Simulation summary

crystal & symmetry & system & method & result \\
\hline
InGaNSb & R3m & ε_[0001] = -2.4%, uniaxial & PBEsol+D3(BJ) & average DOS within approximately ±0.2 eV of the Fermi level 0.197 states/eV per atom \\
TaNbN$_2$ & P$\bar{6}$m2 & biaxially strained by +2% in the (0001) plane, cell otherwise fixed & revPBE & average DOS within approximately ±0.2 eV of the Fermi level 0.208 states/eV per atom; average electron speed at the Fermi level 4.436 10⁵ m/s \\
Sc2ZrAs2Se2 & Pmmm & +4.5% biaxial strain in the (010) plane & r²SCAN & average DOS within approximately ±0.2 eV of the Fermi level 0.424 states/eV per atom \\
Co$_2$Ni$_2$Cu & R$\bar{3}$m & biaxially strained by +3% in the (0001) plane, cell otherwise fixed & GGA-PBEsol & average DOS within approximately ±0.2 eV of the Fermi level 1.188 states/eV per atom; DOS spin polarization near E$_F$ -71.77 %; largest single-site spin moment (m$_{max}$) 1.701 Bohr magnetons; elastic strain energy 29.35 meV per atom; mean in-plane stress σ$_∥$ (positive = tensile) 13.57 GPa \\